Simulation summary

compound; space group; case; method; remark; energy of formation [eV per atom]
Ti₄Fe₅CoGa₂ intermetallic; Amm2, No. 38; -; LDA; doubtful: it includes the strain energy of another functional's geometry; -0.40
Ti₂CN; R-3m, No. 166; -; PBE; -; -1.36
Li₄TaBiNb₂O₁₂; R3, No. 146; -; PBE; doubtful: it includes the strain energy of another functional's geometry; -2.24
tin silicide SnSi₅; P3m1, No. 156; -; PET-MAD-S 1.6 (machine-learned potential); -; 0.11
scandium aluminum gallium oxide ScAl₃Ga₄O₁₂; R3, No. 146; -; SevenNet-l3i5 (machine-learned potential); -; -2.45
CrSbS₃; P3m1, No. 156; -; rev-vdW-DF2; -; -0.36
Cs₄IBr₃; Im-3m, No. 229; -; AM05; -; -2.00
In₃GaAlPAs₄; Cm, No. 8; -; LDA; doubtful: it includes the strain energy of another functional's geometry; -0.28
Ti4Si3Ge; Fmmm; -; PET-OMat-S (machine-learned potential); -; -0.51
Zn₂SSe; R3m, No. 160; -; r2SCAN; doubtful: it includes the strain energy of another functional's geometry; -0.90
indium aluminum gallium sulfide In₂AlGaS₆; R3, No. 146; -; r2SCAN; doubtful: it includes the strain energy of another functional's geometry; -0.81
B₄AlAs₅; Imm2, No. 44; -; PET-OMAD-S (machine-learned potential); -; 0.01
In2AlN2As; Cm; -; LDA; -; -0.34
zirconium titanium nitride ZrTi₃N₄; C2/m, No. 12; -; PBE; doubtful: it includes the strain energy of another functional's geometry; -1.90
Sn₈TeS₃Se₄; -; 2D slab; LDA; -; -0.32
lanthanum tantalum oxide LaTa₃O₉; C2/m, No. 12; -; vdW-DF2; doubtful: it includes the strain energy of another functional's geometry; -3.36
Mg₄AsBr₄Cl; P-6, No. 174; -; r2SCAN; -; -1.49
scandium titanium nitride Sc₂TiN₃; Immm, No. 71; -; PET-OMAD-S (machine-learned potential); -; -2.06
Pt₂SiGe; Pmc2₁, No. 26; -; r²SCAN+SOC; doubtful: it includes the strain energy of another functional's geometry; -0.53
orthorhombic GeS; Pnma; sheet, 1 layer; LDA; doubtful: it includes the strain energy of another functional's geometry; -0.28
HfSeTe; P3m1, No. 156; 2D slab, 1 layer; LDA; doubtful: it includes the strain energy of another functional's geometry; -1.00
GeBi₂Se₂Te₂; R3m, No. 160; -; rev-vdW-DF2; -; -0.22
titanium iridium silicide TiIrSi₂; Pmc2₁, No. 26; -; optB88-vdW; doubtful: it includes the strain energy of another functional's geometry; -0.40
ZnRh₂O₄ spinel; -; -; r2SCAN; doubtful: it includes the strain energy of another functional's geometry; -1.17